Cu (Fm-3m), Ru-Cl pair (Ru on Cu's site and Cl on Cu's site), 108-site supercell by RPBE on rescaled r2SCAN geometries (remark: not checked against measurements; the interaction reaches far, so further shells and periodic images may matter; only an order of magnitude, with no vibrational entropy) → log10 of the equilibrium pairing constant (the pairs' concentration over the product of the lone atoms', all per host atom, in dilute solution at 100 °C) 2.3, log10 of the equilibrium pairing constant (the pairs' concentration over the product of the lone atoms', all per host atom, in dilute solution at 400 °C) 1.9